DFT results

Formula, Space group, System, Theory, Result
hexagonal barium cobaltite, -, -, "r2SCAN, from the Fermi surface", mean plasma frequency 1.61 eV
BiAu3S3, "R3c, #161", -, r2SCAN+rVV10, density 9.47 g/cm³; energy above competing phases 17 meV/atom; cohesive energy 3.50 eV/atom
thallium antimony telluride, "R-3m, #166", "gap: HSE06, wavelength: 589, thickness: 500", "r2SCAN+rVV10 with independent particles and HSE06's gap, where absorption reaches 1 per μm", photon energy at which absorption reaches 1 per μm 0.78 eV
LiAlSn2P4, "I-4, #82", -, r2SCANh, net magnetic moment 0.00 μB/atom